First-principles data

Formula; Space group; System; Functional; Remark; ΔE vs. the undeformed cell [meV atom⁻¹]; Uniaxial stress σ (positive in tension) [GPa]
trigonal zirconium selenide ZrSe2; P-3m1, #164; -1% strain applied along the [1-100] axis; GFN1-xTB (tight binding); doubtful: it relaxed to a cell whose proportions differ from the given one's by over 8%; 0.548; -0.729